Calculated properties

r2SCAN+rVV10 run on CsPt4Ge3 [P4/mmm] finished: highest Drude plasma frequency along any direction = 4.11 eV, ħω_p,max − ħω_p,min = 1.86 eV
r2SCAN+rVV10 run on Zr-Ir-Sn compound ZrIrSn [P6̄2m] finished: highest Drude plasma frequency along any direction = 4.79 eV, ħω_p,max − ħω_p,min = 3.96 eV
r2SCAN+rVV10 run on Ca2Tl9N [P-3m1] finished: highest Drude plasma frequency along any direction = 5.18 eV, ħω_p,max − ħω_p,min = 3.72 eV
r2SCAN+rVV10 run on scandium chromium carbide (ScCrC₂) [P6₃/mmc] finished: highest Drude plasma frequency along any direction = 3.69 eV, ħω_p,max − ħω_p,min = 0.82 eV